Ba₂Ni₂Pd₂Sb₃ (space group I4̄m2)
functional: vdW-DF2
formation energy: -0.5 eV/atom

ordered Mg₀.₅Hg₀.₅S (space group P3m1)
functional: rSCAN
formation energy: -1.0 eV/atom